Computed values

When monoclinic NiPS₃(001) contacted by fcc Al(111) is calculated with r2SCAN+rVV10 with HSE06 band edges (remark: this method failed a lab check: a barrier's change between two metals on one substrate), the electron barrier is 0.967 eV and the hole barrier is 2.03 eV.
We ran DFT (r2SCAN) on a NiSi/AlSb(001) Schottky contact and found that its interface energy is 1.23 J/m².
We ran r2SCAN+rVV10 with HSE06 band edges on cubic InAs(111)A on a hexagonal BN(0001) substrate, fit 2 and found that its valence offset (film less substrate) is 2.57 eV and its conduction offset (film less substrate) is -2.65 eV.
When γ-Bi₂MoO₆(110)/orthorhombic Bi₂GeO₅(110) is calculated with r2SCAN+rVV10, the work of separation is 1.48 J/m², the shortest distance across is 2.19 Å and the interface dipole is 1.13 eV.
We ran r2SCAN+rVV10 on cubic CuI(110)/hexagonal WSe₂(0001) and found that its work of separation is 0.208 J/m², its shortest distance across is 3.77 Å and its interface dipole is -0.118 eV.
When cubic TiN(100)/hexagonal Zr(101̄1), fit 3 is calculated with r2SCAN+rVV10, the work of separation is 2.93 J/m², the shortest distance across is 2.19 Å and the contact potential is -1.03 eV.
When tetragonal YSi₂(001)/fcc Al(100) is calculated with r2SCAN+rVV10, the work of separation is 2.19 J/m², the shortest distance across is 2.60 Å and the contact potential is 0.222 eV.
When α2-Ti₃Al(0001)/rhombohedral Bi₂Te₂Se(0001) is calculated with r2SCAN+rVV10, the shortest distance across is 2.67 Å and the interface dipole is 0.0366 eV.
When Al0.4375Ga0.5625As0.75P0.25/Ge on AlAs0.75P0.25(110) is calculated with HSE06 + SOC, the hole barrier from the first layer into the second is -1.01 eV, the computed first layer's gap is 1.98 eV and the computed second layer's gap is 0.668 eV.
When hexagonal ZnS(101̄0) [4H polytype] contacted by orthorhombic Hf₃AlN(001) is calculated with r2SCAN+rVV10 with HSE06 band edges (remark: this method failed a lab check: a barrier's change between two metals on one substrate), the electron barrier is 0.675 eV and the hole barrier is 2.77 eV.
We ran r2SCAN+rVV10 on Ca(001) on KBr(001) (remark: this method failed a lab check: a work of adhesion's change between two substrates) and found that its work of separation is 0.240 J/m², its work of adhesion (at most twice the metal's surface energy) is 0.236 J/m² and its contact angle is 125 degrees.
When 1L-PdSe₂/1L-HfNBr is calculated with r2SCAN+rVV10, the binding energy is 13.2 meV/Å², the spacing is 3.39 Å and the interface dipole is 0.102 eV.
We ran r2SCAN+rVV10 on monoclinic In₂Ge₂O₇(110)/monoclinic Mg₃P₂O₈(011) and found that its work of separation is 0.757 J/m², its shortest distance across is 1.98 Å and its interface dipole is -0.151 eV.
We ran r2SCAN+rVV10 on Fm-3m Ag(111) on Cmce FeSi2(201) (remark: this method failed a lab check: work of separation) and found that its work of separation is 2.15 J/m².
When rhombohedral YOF(0001)/orthorhombic Ca₃GeO(110) is calculated with r2SCAN+rVV10, the work of separation is 1.46 J/m², the shortest distance across is 2.13 Å and the interface dipole is -1.42 eV.
When rock-salt TbN(100) contacted by tetragonal TaP(001) is calculated with r2SCAN+rVV10 with HSE06 band edges (remark: this method failed a lab check: a barrier's change between two metals on one substrate; 4f levels left out), the electron barrier is 0.0409 eV and the hole barrier is 0.688 eV.